Computed values

Crystal  Case  Functional  Result
gas-phase ligand exchange ScCp2Cl + BH3 → ScHCp2 + BH2Cl  -  ωB97X-D3(BJ)  Sc-Cl distance (reacting bond in the first reactant) 2.37 Å; Sc-Cl Mayer bond order (reacting bond in the first reactant) 1.00; Hirshfeld charge on the Sc in the first reactant 0.44 e; B-H distance (reacting bond in the second reactant) 1.20 Å; B-H Mayer bond order (reacting bond in the second reactant) 0.98; Hirshfeld charge on the B in the second reactant 0.18 e
gas-phase protolytic ligand exchange between ScCl3 and (CH3)3CNH2 forming Sc((CH3)3CNH)Cl2 and HCl  -  ωB97X-D3(BJ)  Sc-Cl distance (reacting bond in the first reactant) 2.27 Å; Sc-Cl Mayer bond order (reacting bond in the first reactant) 1.09; Hirshfeld charge on the Sc in the first reactant 0.70 e; H-N distance (reacting bond in the second reactant) 1.02 Å; H-N Mayer bond order (reacting bond in the second reactant) 0.99
gaseous ScCl2(NEtMe)⁻  doublet, anion of: dichloro(ethylmethylamido)scandium  ωB97X-D3(BJ)  Sc-Cl distance (center to ligand) 2.417 Å; Sc-N distance 2.055 Å; Cl-Sc-Cl angle 122 degrees; smallest Cl-Sc-N angle 116 degrees; largest Cl-Sc-N angle 122 degrees
gas-phase protolysis Sc(N(CH3)2)3 + HCl → Sc(N(CH3)2)2Cl + HN(CH3)2  -  ωB97X-D3(BJ)  Sc-Cl distance (new bond in the first product) 2.35 Å; Sc-Cl Mayer bond order (new bond in the first product) 0.95; Hirshfeld charge on the Sc in the first product 0.68 e; H-N distance (new bond in the second product) 1.01 Å; H-N Mayer bond order (new bond in the second product) 0.98